HSE06 ΔSCF on r2SCAN geometries predicts that an In atom (with a share of the trapped electrons; neighbours O at 2.11, 2.15, 2.27 and 2.45 Å; nearest metal Ga at 2.71 Å; 1.77 Å from the defect) at an O vacancy holding one H (charge -1; as H on metal; the missing O was bonded to 1 In, 1 Ga and 1 Zn; nearest metals Ga at 1.4 Å, In at 1.8 Å, Zn at 2.2 Å, In at 3.2 Å and Zn at 3.3 Å) in a-In–Ga–Zn–O with cation ratio In:Ga:Zn = 4:2:3 (remark: not checked against measurements; a learned potential made the glass; it may ionize in a larger cell; metals trap two of the electrons, and in HSE06 such forms are almost never as stable as charge +1; without the cell's charged background, about 0.2 eV higher per unit of positive charge) has an In 3d BE shift vs. mean In BE of the defect-free film of -0.46 eV.
r2SCAN ΔSCF gives an In atom (with a share of the trapped electrons; neighbours O at 2.13, 2.15, 2.24, 2.31 and 2.52 Å; nearest metal In at 2.87 Å; 5.05 Å from the defect) at interstitial H (charge -1; as a hydroxyl; nearest metals Ga at 2.4 Å, Ga at 2.4 Å, Zn at 2.6 Å, Zn at 3.1 Å and Zn at 3.1 Å) in InGaZnO<sub>4</sub> in the amorphous phase (remark: not checked against measurements; a learned potential made the glass; metals trap two of the electrons, and in HSE06 such forms are almost never as stable as charge +1; includes a lasting rearrangement of the glass; without the cell's charged background, about 0.2 eV higher per unit of positive charge) an In 3d BE shift vs. mean In BE of the defect-free film of -0.18 eV.